DFT results

Cs3CdGaO4 (P212121), temperature: 300, mass of: Cs, mass: 39.1 by Boltzmann equation in r2SCAN, with Cs's mass set to 39.1 → relative coherence contribution to the lattice thermal conductivity at 300 K (BTE, r2SCAN, one element's mass changed) 43.95 %, four-phonon scattering fraction for heat-carrying modes at 300 K from the Boltzmann transport equation with r2SCAN and an altered atomic mass for one element 19.5 %, phonon mean free path at 50% cumulative lattice thermal conductivity at 300 K (BTE, r2SCAN, one element's mass changed) 5.6 nm, lattice thermal conductivity along the a axis at 300 K from the Boltzmann transport equation in r2SCAN with the atomic mass of one element changed 0.69 W/m-K, r2SCAN lattice thermal conductivity κ_lat in the b direction at 300 K from the Boltzmann transport equation with one element's mass altered 1.28 W/m-K, lattice thermal conductivity along the c axis at 300 K (BTE, r2SCAN, one element's mass modified) 0.62 W/m-K